{"compound": "YbCu4Cd", "space_group": "F-43m", "method": "linear response in PBEsol", "electron-phonon coupling λ": 0.19}